| crystal | case | method | remark | ΔE‡ for 10 Å migration from the lowest-energy site [eV] |
|---|---|---|---|---|
| extra Ru atom in porous organosilicate glass (SiCOH) with two methyl groups to three Si | charge +1, mean over cells | HSE06 on r2SCAN geometries | not checked against measurements; the glass is a bond-switching model | 0.70 |
| interstitially incorporated Mg in amorphous HfO<sub>2</sub> | charge +2, mean over cells | DD-PBE0 on r2SCAN geometries | not checked against measurements; a learned potential made the glass; a lower path may be missing | 2.87 |
| an extra Li atom in amorphous GeS2 | charge 0, mean over cells | r²SCAN | not checked against measurements; a learned potential made the glass; charge or spin leaves the guest in some cells; the guest binds to a flaw of the glass in some cells; the glass settles at the lowest site, which raises the barrier | 0.58 |
| interstitially incorporated Ge in amorphous Ta<sub>3</sub>N<sub>5</sub> | charge +4, mean over cells | HSE06 on r2SCAN geometries | not checked against measurements; a learned potential made the glass; a lower path may be missing | 4.84 |
| extra Ag atom in OSG (SiCOH) with a methyl group on every Si | charge +1, mean over cells | PBEsol on r2SCAN geometries | not checked against measurements; the glass is a bond-switching model; a lower path may be missing | 0.66 |
| interstitially incorporated Ru in amorphous GeO<sub>2</sub> | charge +1, mean over cells | PBEsol on r2SCAN geometries | not checked against measurements; a learned potential made the glass; an electronic state is unsure | 1.98 |
| an extra Ir atom in amorphous Si4O5N2 | charge 0, mean over cells | r²SCAN | not checked against measurements; a learned potential made the glass | 3.90 |